{"formula": "Ga4Al2AsP5", "sg": "P1", "xc": "GFN1-xTB (tight binding)", "polycrystalline longitudinal sound velocity [km/s]": 5.725, "transverse sound velocity v_t of the polycrystalline aggregate [km/s]": 3.235, "Θ_D (elastic) [K]": 381.1}
{"formula": "zinc-blende InSb", "sg": "F-43m", "xc": "PET-OMat-S (machine-learned potential)", "polycrystalline longitudinal sound velocity [km/s]": 3.321, "transverse sound velocity v_t of the polycrystalline aggregate [km/s]": 1.736, "Θ_D (elastic) [K]": 174.3, "measured": "longitudinal speed of sound = 3.59 km/s (293 K), transverse speed of sound = 1.91 km/s (293 K), Debye temperature = 200 K (zincblende, from elastic constants)"}
{"formula": "AgLi4Na3S4", "sg": "P-43m", "xc": "DFT-PBE", "polycrystalline longitudinal sound velocity [km/s]": 4.845, "transverse sound velocity v_t of the polycrystalline aggregate [km/s]": 2.388, "Θ_D (elastic) [K]": 297.1}
{"formula": "Al4Ga4NPSb6", "sg": "I-42m", "xc": "PET-OMAD-S (machine-learned potential)", "polycrystalline longitudinal sound velocity [km/s]": 4.466, "transverse sound velocity v_t of the polycrystalline aggregate [km/s]": 2.442, "Θ_D (elastic) [K]": 278.1}
{"formula": "zinc-blende aluminium arsenide", "sg": "F-43m", "xc": "PET-OMat-S (machine-learned potential)", "polycrystalline longitudinal sound velocity [km/s]": 5.775, "transverse sound velocity v_t of the polycrystalline aggregate [km/s]": 3.330, "Θ_D (elastic) [K]": 384.0, "measured": "longitudinal speed of sound = 5.7 km/s (approximate, derived from GaAs/AlAs superlattice line frequencies with elastic model, along growth axis, Raman folded acoustic phonons), Debye temperature = 417 K (sphalerite)"}
{"formula": "Al4AsP3", "sg": "P-43m", "xc": "PET-MAD-S 1.6+D3(BJ) (machine-learned potential)", "polycrystalline longitudinal sound velocity [km/s]": 7.117, "transverse sound velocity v_t of the polycrystalline aggregate [km/s]": 4.068, "Θ_D (elastic) [K]": 489.4}
{"formula": "Al2GaInSb4", "sg": "P-42m", "xc": "PET-OMat-S (machine-learned potential)", "polycrystalline longitudinal sound velocity [km/s]": 4.079, "transverse sound velocity v_t of the polycrystalline aggregate [km/s]": 2.301, "Θ_D (elastic) [K]": 240.8}
{"formula": "zinc-blende CdTe", "sg": "F-43m", "xc": "optB88-vdW", "polycrystalline longitudinal sound velocity [km/s]": 3.156, "transverse sound velocity v_t of the polycrystalline aggregate [km/s]": 1.520, "Θ_D (elastic) [K]": 153.3, "measured": "longitudinal speed of sound = 3.4 km/s (zincblende, 300 K), transverse speed of sound = 1.7 km/s (zincblende, 300 K), Debye temperature = 160 K (calorimetric, limit T to 0 K)"}